| formula | case | functional | result |
|---|---|---|---|
| AlCl2F + HF → AlClF2 + HCl protolysis transition state in the gas phase | S = 0 pathway | ωB97X-D3(BJ) | imag. freq. (abs. value) 655 cm⁻¹; net Hirshfeld charge on the first reactant moiety 0.02 e |
| transition state of the gas-phase oxygen transfer Ru(CH3)Cp(CO) + N2O → RuO(CH3)Cp(CO) + N2 | elementary step 1/2, S = 1 spin surface | ωB97X-D3(BJ) | imag. freq. (abs. value) 329 cm⁻¹; r_Ru–N (extra reactant–reactant bond) 2.39 Å; Mayer bond order (MBO) of the additional Ru–N bond linking the reactants 0.39; net Hirshfeld charge on the first reactant moiety 0.40 e; net spin population on the first reactant fragment 1.02 |
| GeH3F + HF → GeH2F2 + H2 protolysis transition state in the gas phase | S = 0 pathway | ωB97X-D3(BJ) | imag. freq. (abs. value) 1087 cm⁻¹; r_Ge–H (extra reactant–reactant bond) 1.86 Å; Mayer bond order (MBO) of the additional Ge–H bond linking the reactants 0.19; net Hirshfeld charge on the first reactant moiety 0.15 e |
| the transition state of the gas-phase protolysis Al(C2H5)3 + HBr → Al(C2H5)2Br + C2H6 | singlet path | ωB97X-D3(BJ) | imag. freq. (abs. value) 413 cm⁻¹; net Hirshfeld charge on the first reactant moiety -0.07 e |
| gas-phase ligand-exchange TS for WCl5 + GeH4 → WHCl4 + GeH3Cl | on the doublet potential energy surface | ωB97X-D3(BJ) | imag. freq. (abs. value) 198 cm⁻¹; r_W–Ge (extra reactant–reactant bond) 3.20 Å; Mayer bond order (MBO) of the additional W–Ge bond linking the reactants 0.16; net Hirshfeld charge on the first reactant moiety -0.14 e; net spin population on the first reactant fragment 1.00 |
| transition state of the gas-phase ligand exchange Ir(EtCp)(cod) + AlH3 → IrH(cod) + AlH2(EtCp) | singlet path, step 1 of 2; cod: 1,5-cyclooctadiene | ωB97X-D3(BJ) | imag. freq. (abs. value) 329 cm⁻¹; r_Ir–Al (extra reactant–reactant bond) 2.99 Å; Mayer bond order (MBO) of the additional Ir–Al bond linking the reactants 0.19; net Hirshfeld charge on the first reactant moiety 0.25 e |
| Ti(NH2)2Cl2 + NH3 → Ti(NH2)3Cl + HCl protolysis transition state in the gas phase | S = 0 pathway | ωB97X-D3(BJ) | imag. freq. (abs. value) 53 cm⁻¹; net Hirshfeld charge on the first reactant moiety -0.04 e |
| transition state of the gas-phase ligand exchange Pt(CH2CHCH2)2 + SiH3N(CH3)2 → Pt(CH2CHCH2)(N(CH3)2) + SiH3CH2CHCH2 | singlet PES, step 1/2 | ωB97X-D3(BJ) | imag. freq. (abs. value) 174 cm⁻¹; net Hirshfeld charge on the first reactant moiety 0.22 e |
| transition state of the gas-phase protolysis RhCp(CO)2 + CH3C(O)OH → Rh(CH3C(O)O)(CO)2 + CpH | S = 0 pathway | ωB97X-D3(BJ) | imag. freq. (abs. value) 1508 cm⁻¹; net Hirshfeld charge on the first reactant moiety 0.09 e |
| the transition state of the gas-phase protolysis Ga(CH3)3 + HN(CH3)2 → Ga(N(CH3)2)(CH3)2 + CH4 | singlet path | ωB97X-D3(BJ) | imag. freq. (abs. value) 1550 cm⁻¹; r_Ga–H (extra reactant–reactant bond) 1.87 Å; Mayer bond order (MBO) of the additional Ga–H bond linking the reactants 0.16; net Hirshfeld charge on the first reactant moiety 0.00 e |
| the transition state of the gas-phase ligand exchange Al(CH3CH(CH3)O)(CH3)2 + SiCl(CH3)3 → Al(CH3CH(CH3)O)(CH3)Cl + Si(CH3)4 | singlet path | ωB97X-D3(BJ) | imag. freq. (abs. value) 235 cm⁻¹; net Hirshfeld charge on the first reactant moiety -0.09 e |
| the transition state of the gas-phase oxidative addition Cu(hfac) + H2O → CuH(hfac)(OH) | singlet path; hfac: hexafluoroacetylacetonate | ωB97X-D3(BJ) | imag. freq. (abs. value) 348 cm⁻¹; net Hirshfeld charge on the first reactant moiety 0.19 e |